DFT results

[LDA on r2SCAN+rVV10 geometries] freestanding (100)-oriented monoclinic ZrO2 (P21/c) thin film with a thickness of 6 cation layers, with 1 HF taken up on each face per 28 Å² cell (remark: not checked against measurements): surface energy per unit area (mean of both faces, relative to the crystal and free HF at 0 K) = 0.42 J/m², E_form from bulk monoclinic P21/c and free molecular HF at 0 K = 120.4 meV per cation, adsorption energy per HF relative to the bare film (negative if favorable) = -2.420 eV
[RPBE on rescaled rev-vdW-DF2 geometries] substitutional molybdenum impurity on a host site 2.2 Å below the stepped (211) face of iridium (remark: the same calculation in rev-vdW-DF2 missed its lab check on pure metals): substitution energy of Mo for Ir relative to bulk Mo and bulk Ir = -1.36 eV, impurity segregation energy, E(this site) − E(same site type 4.6 Å deep) = -0.29 eV